First-principles data

the Zr2PtSi2(100) surface (P4/mbm) (d_slab = 12.7 Å) was studied in DFT (LDA) (remark: doubtful: it includes the strain energy of another functional's geometry), where its specific surface energy equals 2.28 J m⁻².
the Hf2TiMoN2(010) surface (Amm2) (d_slab = 7.5 Å) was studied in HISS (remark: doubtful: it includes the strain energy of another functional's geometry), where its specific surface energy equals 2.74 J m⁻².
Within hybrid DFT (HSE06), the Sr3Pd2Sn3(010) surface (C2/m) (d_slab = 11.7 Å) (remark: doubtful: it includes the strain energy of another functional's geometry) is found to have a specific surface energy of 1.05 J m⁻².
The (110) surface of InSb-IV (Cmcm) (13.0 Å film) was studied in DFT (PBEsol), where its specific surface energy equals 0.64 J m⁻².